Computed values

IrO$_2$ (P4$_2$/mnm), N bound to the O vacancy, N next to 3 Ir and 1 O / r²SCAN (remark: rough, from a coarse k-mesh) / defect relaxation volume 0.0 Å^3
InP, (P$_\text{In}$ + Sn$_\text{In}$) complex, in its lowest form at each charge / HSE (remark: the pair may not be bound) / relaxation volume ΔV$_{rel}$ of the +2 charge state, Fermi energy at the valence band edge -7.6 Å^3 / Ω$_{rel}$ for q = +2 with E$_F$ at the conduction-band minimum 20.8 Å^3 / min. slope of formation energy vs. (001) biaxial tensile strain across orientational variants of the defect, q = +2, E$_F$ = VBM 16 meV/% / biaxial strain coefficient of the defect formation energy ((001) plane, tensile positive), highest value over all orientations, charge state +2, Fermi energy at the valence-band edge 38 meV/% / rate of change of the formation energy with uniaxial-stress tensile strain along [110], q = +2, Fermi energy at the valence band edge, lowest value over orientations -30 meV/% / max. dE_f/dε over orientations (uniaxial stress ∥ [110], tensile ε > 0, q = +2, E$_F$ = E$_{VBM}$) 47 meV/%